DFT results

1. bare Ru(0001), WCl5 adsorbed, 1.01 nm² cell: transition-state theory on rev-vdW-DF2//r2SCAN+rVV10 (remark: this method missed its lab check on desorption) Arrhenius parameter E<sub>a</sub> of molecular desorption at 250 °C 4.63 eV, log10 of the rate constant for non-dissociative desorption in s⁻¹ at 150 °C -36.5, log10 of the rate constant for non-dissociative desorption in s⁻¹ at 250 °C -26.0, log10 of the rate constant for non-dissociative desorption in s⁻¹ at 350 °C -18.8, log10 of the rate constant for non-dissociative desorption in s⁻¹ at 450 °C -13.7
2. OH-terminated amorphous TiO<sub>2</sub> (4.1 OH nm⁻²), HfCl4 adsorbed, 1.46 nm² supercell: transition-state theory on HSE06-D3(BJ)//r2SCAN+rVV10 (remark: not checked against measurements; one patch of a glass that a learned potential made) Arrhenius parameter E<sub>a</sub> of molecular desorption at 250 °C 2.22 eV, log10 of the rate constant for non-dissociative desorption in s⁻¹ at 150 °C -8.8, log10 of the rate constant for non-dissociative desorption in s⁻¹ at 250 °C -3.7, log10 of the rate constant for non-dissociative desorption in s⁻¹ at 350 °C -0.3, log10 of the rate constant for non-dissociative desorption in s⁻¹ at 450 °C 2.1
3. OH-terminated amorphous SiO<sub>2</sub> (4.1 OH nm⁻²), (1,3-cyclohexadiene)(p-cymene)ruthenium adsorbed on a full inhibitor layer of acetic acid (bound by AcOH + OH* → C2H3O2* + H2O; 3.4 per nm²), 1.45 nm² supercell: transition-state theory on rev-vdW-DF2//r2SCAN+rVV10 (remark: not checked against measurements; one patch of a glass that a learned potential made; the slab has a lower form; with estimated vibrations) Arrhenius parameter E<sub>a</sub> of molecular desorption at 250 °C 0.65 eV, log10 of the rate constant for non-dissociative desorption in s⁻¹ at 150 °C 11.2, log10 of the rate constant for non-dissociative desorption in s⁻¹ at 250 °C 12.7
4. clean W(110) surface, TaCl5 adsorbed on a full inhibitor layer of (dimethylamino)trimethylsilane (bound by SiMe3(NMe2) → SiC5H14N* + ½ H2; 2.0 per nm²), 1.48 nm² supercell: transition-state theory on optB88-vdW//r2SCAN+rVV10 (remark: not checked against measurements; it binds more strongly between the inhibitors; with estimated vibrations) Arrhenius parameter E<sub>a</sub> of molecular desorption at 400 °C 0.69 eV, log10 of the rate constant for non-dissociative desorption in s⁻¹ at 250 °C 11.2, log10 of the rate constant for non-dissociative desorption in s⁻¹ at 400 °C 12.7
5. amorphous Al2O3 with 7.2 OH per nm², bis(cyclopentadienyl)cobalt adsorbed, 1.11 nm² cell: transition-state theory on optB88-vdW//r2SCAN+rVV10 (remark: not checked against measurements; one patch of a glass that a learned potential made; the slab has a lower form) Arrhenius parameter E<sub>a</sub> of molecular desorption at 250 °C 0.90 eV, log10 of the rate constant for non-dissociative desorption in s⁻¹ at 150 °C 6.2, log10 of the rate constant for non-dissociative desorption in s⁻¹ at 250 °C 8.3, log10 of the rate constant for non-dissociative desorption in s⁻¹ at 350 °C 9.6, log10 of the rate constant for non-dissociative desorption in s⁻¹ at 450 °C 10.6
6. pristine TiN(100), RuO4 adsorbed on a full inhibitor layer of CF3COOH (bound by CF3COOH → C2O2F3* + ½ H2; 5.6 per nm²), less one molecule per cell,, 1.78 nm² supercell: transition-state theory on optB88-vdW//r2SCAN+rVV10 (remark: not checked against measurements; with estimated vibrations) Arrhenius parameter E<sub>a</sub> of molecular desorption at 250 °C 3.75 eV, log10 of the rate constant for non-dissociative desorption in s⁻¹ at 150 °C -26.9, log10 of the rate constant for non-dissociative desorption in s⁻¹ at 250 °C -18.4, log10 of the rate constant for non-dissociative desorption in s⁻¹ at 350 °C -12.6
7. bare Mo(110), 1,3-diisopropylimidazol-2-ylidene adsorbed, 1.12 nm² cell: transition-state theory on optB88-vdW//r2SCAN+rVV10 (remark: not checked against measurements) Arrhenius parameter E<sub>a</sub> of molecular desorption at 250 °C 3.45 eV, log10 of the rate constant for non-dissociative desorption in s⁻¹ at 150 °C -21.7, log10 of the rate constant for non-dissociative desorption in s⁻¹ at 250 °C -13.8, log10 of the rate constant for non-dissociative desorption in s⁻¹ at 350 °C -8.5, log10 of the rate constant for non-dissociative desorption in s⁻¹ at 450 °C -4.7
8. a-Si<sub>3</sub>N<sub>4</sub> with 4.3 NH<sub>2</sub>/nm² and 4.3 NH/nm², MoO2Br2 adsorbed, 1.16 nm² supercell: transition-state theory on optB88-vdW//r2SCAN+rVV10 (remark: not checked against measurements; one patch of a glass that a learned potential made; the slab has a lower form) Arrhenius parameter E<sub>a</sub> of molecular desorption at 250 °C 1.40 eV, log10 of the rate constant for non-dissociative desorption in s⁻¹ at 150 °C 1.4, log10 of the rate constant for non-dissociative desorption in s⁻¹ at 250 °C 4.6, log10 of the rate constant for non-dissociative desorption in s⁻¹ at 350 °C 6.7, log10 of the rate constant for non-dissociative desorption in s⁻¹ at 450 °C 8.2
9. clean Cu(111) surface, chlorotrimethylsilane adsorbed, 0.88 nm² supercell: transition-state theory on rev-vdW-DF2//r2SCAN+rVV10 (remark: this method missed its lab check on desorption) Arrhenius parameter E<sub>a</sub> of molecular desorption at 250 °C 0.33 eV, log10 of the rate constant for non-dissociative desorption in s⁻¹ at 150 °C 11.6, log10 of the rate constant for non-dissociative desorption in s⁻¹ at 250 °C 12.4, log10 of the rate constant for non-dissociative desorption in s⁻¹ at 350 °C 12.9
10. clean (001) surface of C54-type TiSi<sub>2</sub>, MoO2Cl2 adsorbed on a full inhibitor layer of butanal (bound by butanal → C4H7O* + H*; 3.8 per nm²), less one molecule per cell,, 1.57 nm² supercell: transition-state theory on rev-vdW-DF2//r2SCAN+rVV10 (remark: not checked against measurements; the slab has a lower form; with estimated vibrations) Arrhenius parameter E<sub>a</sub> of molecular desorption at 400 °C 2.90 eV, log10 of the rate constant for non-dissociative desorption in s⁻¹ at 250 °C -10.1, log10 of the rate constant for non-dissociative desorption in s⁻¹ at 400 °C -3.8, log10 of the rate constant for non-dissociative desorption in s⁻¹ at 550 °C 0.1
11. OH-terminated amorphous HfO<sub>2</sub> (6.7 OH nm⁻²), dimethylbis(methylcyclopentadienyl)hafnium adsorbed on a full inhibitor layer of bis(dimethylamino)dimethylsilane (bound by SiMe2(NMe2)2 + H* → SiC4H12N* + C2H7N; 1.7 per nm²), 1.19 nm² supercell: transition-state theory on ωB97M-V//r2SCAN+rVV10 (remark: not checked against measurements; crowded by its periodic images; one patch of a glass that a learned potential made; with estimated vibrations) Arrhenius parameter E<sub>a</sub> of molecular desorption at 250 °C 0.70 eV, log10 of the rate constant for non-dissociative desorption in s⁻¹ at 150 °C 10.0, log10 of the rate constant for non-dissociative desorption in s⁻¹ at 250 °C 11.6, log10 of the rate constant for non-dissociative desorption in s⁻¹ at 350 °C 12.7
12. AlN(0001), with NH2 on three in four of the top Al atoms and NH3 on the rest, tetrakis(ethylmethylamido)hafnium adsorbed, 1.00 nm² cell: transition-state theory on HSE06-D3(BJ)//r2SCAN+rVV10 (remark: not checked against measurements; crowded by its periodic images; the polar slab has an unscreened field) Arrhenius parameter E<sub>a</sub> of molecular desorption at 250 °C 0.93 eV, log10 of the rate constant for non-dissociative desorption in s⁻¹ at 150 °C 8.7, log10 of the rate constant for non-dissociative desorption in s⁻¹ at 250 °C 10.9, log10 of the rate constant for non-dissociative desorption in s⁻¹ at 350 °C 12.3
13. clean Pt(111) surface, acetic acid adsorbed, 1.07 nm² supercell: transition-state theory on optB88-vdW//r2SCAN+rVV10 (remark: not checked against measurements; its electronic state is in doubt) Arrhenius parameter E<sub>a</sub> of molecular desorption at 250 °C 0.62 eV, log10 of the rate constant for non-dissociative desorption in s⁻¹ at 150 °C 9.1, log10 of the rate constant for non-dissociative desorption in s⁻¹ at 250 °C 10.5, log10 of the rate constant for non-dissociative desorption in s⁻¹ at 350 °C 11.5, log10 of the rate constant for non-dissociative desorption in s⁻¹ at 450 °C 12.1
14. Cu<sub>2</sub>O(100) with a bridging OH density of 5.6 nm⁻², as a model of the native oxide on Cu, bis(ethylcyclopentadienyl)ruthenium adsorbed on a full inhibitor layer of (dimethylamino)trimethylsilane (bound by SiMe3(NMe2) + H* → SiC3H9* + C2H7N; 2.8 per nm²), 1.43 nm² supercell: transition-state theory on optB88-vdW//r2SCAN+rVV10 (remark: not checked against measurements; with estimated vibrations) Arrhenius parameter E<sub>a</sub> of molecular desorption at 250 °C 0.80 eV, log10 of the rate constant for non-dissociative desorption in s⁻¹ at 150 °C 8.7, log10 of the rate constant for non-dissociative desorption in s⁻¹ at 250 °C 10.6, log10 of the rate constant for non-dissociative desorption in s⁻¹ at 350 °C 11.8